Computed values

CaMnFeSi2 [I-4m2] / HISS / near-Fermi-level density of states (DOS, window half-width ≈ 0.4 eV): 0.376 states/eV per atom / spin polarisation of the electronic states near the Fermi level: -5.50 % / maximum local spin moment: 3.761 μ_B